Simulation summary

Crystal  Space group  System  Theory  Result
copper(I) telluride  C2/m  -  DFT-r2SCAN  bulk modulus K 28 GPa
RhSi2(110)  Fm-3m  -  DFT-r2SCAN  surface formation energy 1.39 J/m2
Fe7O12  R3  -  DFT-r2SCAN  max. atomic moment 3.69 μB; spontaneous magnetization 0.00 T; absolute spin polarisation at the Fermi level 0.00 %; energetic preference for ferromagnetism over the lowest-lying alternative ordering -305 meV per magnetic atom
olivine-type calcium orthogermanate  -  -  DFT-HSE06  computed Eg 5.46 eV
Ba2YGaO5  P21/c  -  DFT-r2SCAN  calculated density 5.73 g/cm³; energy relative to competing phases -11 meV atom⁻¹; cohesive energy Ec 5.83 eV/atom
TaV4C5  I4/m  -  DFT-r2SCAN  calculated density 7.83 g/cm³; energy relative to competing phases 88 meV atom⁻¹; cohesive energy Ec 7.01 eV/atom; electronic density of states at the Fermi level N(EF) 0.54 per eV per atom
V2WO8  Cm  -  DD-r2SCANH with spin-orbit coupling  offset of the lowest direct gap above the band gap computed with DD-r²SCANH 0.35 eV
PbTe2(100)  Pa-3  -  r2SCAN+rVV10  surface formation energy 0.27 J/m2
Sr4Be2GeSi3O14  Cm  -  DFT-r2SCAN  G-modulus 60 GPa; Young's modulus 152 GPa
2H-silicon  -  carriers: holes  a model fitted to full electron-phonon transport (PBEsol, on bands fitted to HSE06's, with spin-orbit coupling)  p-type PF_max (averaged over directions, model fitted to full electron-phonon matrix elements) 35 μW/(cm K²)
Ta3SeS8  P21/m  (001) surface  r2SCAN+rVV10  surface formation energy 0.21 J/m2
copper germanide  Fm-3m  -  DFT-r2SCAN  volume per atom 12.4 Å³ per atom